DFT results

Compound; Symmetry; Theory; Result
Sc3AsOS; P2_1/m, #11; DFT-r2SCAN; "unscreened plasma energy of free electrons 2.55 eV; least unscreened plasma energy over polarisations 1.17 eV; lowest plasmon 16.84 eV; sunlight absorbed by an opaque piece 58 %; daylight through a 10 nm film 59 %; width of hyperbolic range 0.00 eV"
Sc4PdAg2Al; R-3m, #166; DFT-r2SCAN; "unscreened plasma energy of free electrons 4.09 eV; least unscreened plasma energy over polarisations 3.49 eV; lowest plasmon 12.05 eV; plasmonic quality −ε1/ε2 at 633 nm 0.09; sunlight absorbed by an opaque piece 44 %; daylight through a 10 nm film 37 %"
Mg3Al13; Amm2, #38; DFT-r2SCAN; "unscreened plasma energy of free electrons 9.07 eV; least unscreened plasma energy over polarisations 8.89 eV; lowest plasmon 15.03 eV; plasmonic quality −ε1/ε2 at 633 nm 1.3; sunlight absorbed by an opaque piece 11 %; daylight through a 10 nm film 8 %"
Y2AgGe2; P4/mbm, #127; DFT-r2SCAN; "unscreened plasma energy of free electrons 3.67 eV; least unscreened plasma energy over polarisations 3.31 eV; lowest plasmon 14.44 eV; sunlight absorbed by an opaque piece 53 %; daylight through a 10 nm film 31 %; width of hyperbolic range 0.00 eV"
ScZr6Zn; Amm2, #38; DFT-r2SCAN; "unscreened plasma energy of free electrons 2.05 eV; least unscreened plasma energy over polarisations 1.85 eV; lowest plasmon 15.37 eV; plasmonic quality −ε1/ε2 at 633 nm 0.11; sunlight absorbed by an opaque piece 37 %; daylight through a 10 nm film 20 %"
Pt2Ag5; C2/m, #12; DFT-r2SCAN; "unscreened plasma energy of free electrons 5.33 eV; least unscreened plasma energy over polarisations 4.98 eV; plasmonic quality −ε1/ε2 at 633 nm 0.54; sunlight absorbed by an opaque piece 34 %; daylight through a 10 nm film 29 %; width of hyperbolic range 0.00 eV"
Ag4ZnIn; C2/m, #12; DFT-r2SCAN; "unscreened plasma energy of free electrons 7.62 eV; least unscreened plasma energy over polarisations 7.03 eV; plasmonic quality −ε1/ε2 at 633 nm 1.4; sunlight absorbed by an opaque piece 21 %; daylight through a 10 nm film 31 %; width of hyperbolic range 0.00 eV"
La6AgSe5; C2/m, #12; r2SCAN+rVV10; "unscreened plasma energy of free electrons 2.21 eV; least unscreened plasma energy over polarisations 2.01 eV; lowest plasmon 11.49 eV; plasmonic quality −ε1/ε2 at 633 nm 0.75; sunlight absorbed by an opaque piece 49 %; daylight through a 10 nm film 73 %"
Y3PdPt2; Cmmm, #65; DFT-r2SCAN; "unscreened plasma energy of free electrons 6.35 eV; least unscreened plasma energy over polarisations 5.90 eV; lowest plasmon 10.83 eV; plasmonic quality −ε1/ε2 at 633 nm 0.55; sunlight absorbed by an opaque piece 39 %; daylight through a 10 nm film 46 %"
ScZrSe2; Imm2, #44; DFT-r2SCAN; "unscreened plasma energy of free electrons 2.09 eV; least unscreened plasma energy over polarisations 1.40 eV; lowest plasmon 19.30 eV; sunlight absorbed by an opaque piece 59 %; daylight through a 10 nm film 38 %; width of hyperbolic range 0.01 eV"
Sc2Zr3Zn2; R3m, #160; DFT-r2SCAN; "unscreened plasma energy of free electrons 1.48 eV; least unscreened plasma energy over polarisations 1.12 eV; lowest plasmon 14.26 eV; sunlight absorbed by an opaque piece 40 %; daylight through a 10 nm film 16 %; width of hyperbolic range 0.00 eV"
alpha-Pr; -; DFT-r2SCAN; "unscreened plasma energy of free electrons 4.10 eV; least unscreened plasma energy over polarisations 3.86 eV; lowest plasmon 10.89 eV; plasmonic quality −ε1/ε2 at 633 nm 0.39; sunlight absorbed by an opaque piece 32 %; daylight through a 10 nm film 20 %"